Simulation summary

We ran r²SCAN on NiCo3Ta2 (No. 166) and found that its mean atomic volume is 12.8 A^3/atom. When AlAgS2 (No. 156) is calculated with r²SCAN, the bulk modulus is 84 GPa. When Al2BO3F3 (No. 155) is calculated with r²SCAN, the ΔHf is -3.34 eV per atom. We ran r²SCAN on AlLa3I3 (No. 221) and found that its G-modulus is 21.3 GPa and its elastic modulus is 54 GPa. When CuCo2 (No. 166) is calculated with r²SCAN, the mean atomic volume is 10.9 A^3/atom. We ran r²SCAN on CdAgF5 (No. 2) and found that its ΔHf is -1.71 eV per atom. We ran r2SCAN+U on LiNiFe2O4 (P-1) and found that its mass density is 5.31 g/cm3 and its decomposition energy ΔEd (compound minus competing phases) is 48 meV per atom. We ran r2SCAN+U on MnNiNaO4 (No. 11) and found that its calculated band gap is 0.24 eV.